Computed values

Within HSE06@PBE, the (11-20) face of hexagonal trilithium arsenide (P6/mmm, hexagonal) (t_film = 9.0 Å) is found to have a theoretical minimum vertical band gap of 1.966 eV.